First-principles data

EV93 run on LiCdSb [P63mc, No. 186] finished: electron band mass = 0.05 mₑ
r²SCAN+D3(BJ) run on MgZnSe2 [Pna21, No. 33] finished: electron band mass = 0.18 mₑ
optB88-vdW run on SnPb2SSe2 [P-3m1] (remark: doubtful) finished: electron band mass = 0.13 mₑ
PBEsol run on LaIn3Cu4O8 [R-3m, No. 166] finished: electron band mass = 0.69 mₑ
r2SCAN run on MgBeSi2As4 [I-4, No. 82] finished: electron band mass = 0.38 mₑ
TASK run on CsZn2BO3Cl2 [R32, No. 155] finished: electron band mass = 0.59 mₑ
PBEsol run on Al5P2Sb3 [Imm2, No. 44] finished: electron band mass = 0.36 mₑ
mBJ run on AuPbCl3 [Pm, No. 6] (remark: doubtful) finished: electron band mass = 1.75 mₑ
mTASK run on ScBiSb2Se2Te4 [Pm, No. 6] finished: electron band mass = 0.30 mₑ
PBEsol run on SrLaAgSe3 [Cmcm, No. 63] finished: electron band mass = 1.06 mₑ
LDA run on WMoSSe3 [Pmn21, No. 31] (remark: doubtful) finished: electron band mass = 0.49 mₑ
PBEsol run on NaK2I3 [I4/mmm, No. 139] finished: electron band mass = 0.31 mₑ
PBEsol run on LiSb3O4F2 [Amm2, No. 38] (remark: doubtful) finished: electron band mass = 0.50 mₑ
HSE06 run on Ba3Zn2P4 [C2/m] (remark: doubtful: the gap is so narrow that the bands may be inverted) finished: electron band mass = 0.34 mₑ
r²SCAN+D3(BJ) run on KSr2O6I [R-3, No. 148] finished: electron band mass = 0.60 mₑ
PBEsol+D3(BJ) run on CsNa2BN2 [I4/mmm] (remark: doubtful) finished: electron band mass = 0.35 mₑ
PBEsol+D3(BJ) run on Zn2SiO4 [I-42m, No. 121] finished: electron band mass = 0.35 mₑ
HSE06 run on GaGeO3 [P-31m] finished: electron band mass = 0.28 mₑ
r2SCAN run on Rb2LiIrBr6 [P-3m1] finished: electron band mass = 1.01 mₑ
GLLB-SC run on Cd2HgZnSe4 [P-4m2, No. 115] finished: electron band mass = 0.07 mₑ
PBEsol run on BeZnTeSe [Pmc21, No. 26] finished: electron band mass = 0.30 mₑ
PBEsol run on LaBiAl2O6 [I4mm, No. 107] finished: electron band mass = 0.32 mₑ
TASK run on CaMgW2O8 [I-4] finished: electron band mass = 2.99 mₑ
r²SCAN+rVV10 run on Ca2ICl3 [Cm, No. 8] (remark: doubtful) finished: electron band mass = 1.26 mₑ